{"compound": "SrLa₂InN", "space_group": "P4/mmm", "method": "DFT-r2SCAN", "average DOS within approximately ±0.4 eV of the Fermi level [states/eV per atom]": 0.516}
{"compound": "antiperovskite Li₃TeH", "method": "DFT (LDA)", "volume [A^3/atom]": 13.6}
{"compound": "ordered Mg₀.₅Zn₀.₅C₂N₂S₂", "space_group": "I-4", "method": "DFT-PBEsol", "remark": "without LO-TO splitting", "highest optical phonon frequency at Γ [1/cm]": 2169}
{"compound": "Ag₂MgI₄", "space_group": "P-42m", "method": "GFN1-xTB (tight binding)", "lowest zone-centre optic mode frequency (negative when imaginary) [1/cm]": 38.49}